First-principles data

Q: What does r2SCAN+rVV10 give for GaHSe (space group Cm)?
A: The electron band mass is 0.55 m0.

Q: What does r2SCAN meta-GGA give for beryllium metaphosphate (BeP₂O₆) (space group C222₁)?
A: The electron band mass is 0.59 m0.

Q: What does r2SCAN+U give for La₂MnFeO₆ (space group P-1)?
A: The electron band mass is 1.40 m0.

Q: What does r2SCAN+rVV10 give for K2BaSbF (space group P4/mmm)?
A: The electron band mass is 0.26 m0.

Q: What does r2SCAN meta-GGA give for FrTl4F5 (space group C2/m)?
A: The electron band mass is 0.65 m0.

Q: What does r2SCAN+rVV10 give for Na4TlCl5 (space group Immm)?
A: The electron band mass is 0.98 m0.

Task: estimate the r2SCAN+rVV10 result for Na3BaSr2BiAs2 (space group Amm2).
Answer: electron band mass 0.19 m0

Task: estimate the r2SCAN+rVV10 result for C₁₂H₁₆O₃S (space group P2₁).
Answer: electron band mass 5.30 m0

Q: What does r2SCAN+U give for SrMnF₄ (space group I4/mcm)?
A: The electron band mass is 0.60 m0.

Q: What does r2SCAN+U+rVV10 give for Ni(NO₃)₂·4H₂O (space group P-1)?
A: The electron band mass is 5.50 m0.

Task: estimate the r2SCAN meta-GGA result for CsNa₂Ca₂F₇ (space group I4/mmm).
Answer: electron band mass 0.53 m0

Task: estimate the r2SCAN+rVV10 result for Ag2SnSe3 (space group Cmc21).
Answer: electron band mass 0.06 m0

Q: What does r2SCAN meta-GGA give for KNaTeO₄ (space group P2₁/m)?
A: The electron band mass is 0.67 m0.

Task: estimate the r2SCAN+rVV10 result for C₁₆H₁₂N₂S₃ (space group P-1).
Answer: electron band mass 12.00 m0

Q: What does r2SCAN meta-GGA give for Bi6GaNb3O18 (space group P1)?
A: The electron band mass is 1.00 m0.

Task: estimate the r2SCAN+rVV10 result for C₇H₅ClO₂Ru (space group P2₁/c).
Answer: electron band mass 13.00 m0

Task: estimate the r2SCAN+U result for LuFePoO6 (space group P-31c).
Answer: electron band mass 0.70 m0

Task: estimate the r2SCAN+rVV10 result for TaNbS₄ (space group Pm).
Answer: electron band mass 2.40 m0

Q: What does r2SCAN meta-GGA give for Rb₃Na(SeO₃)₂ (space group P-3m1)?
A: The electron band mass is 1.50 m0.

Task: estimate the r2SCAN+rVV10 result for IrWSe₄ (space group Cm).
Answer: electron band mass 2.00 m0

Q: What does r2SCAN meta-GGA give for Sr₂AlUS₆ (space group P2₁/c)?
A: The electron band mass is 2.10 m0.

Task: estimate the r2SCAN+rVV10 result for AgPuSe₂ (space group P-42₁m).
Answer: electron band mass 4.10 m0

Q: What does r2SCAN+U+rVV10 give for RbFeBr₃ (space group P-1)?
A: The electron band mass is 34.00 m0.

Task: estimate the r2SCAN meta-GGA result for Li₄RaB₂N₄ (space group C2/c).
Answer: electron band mass 0.53 m0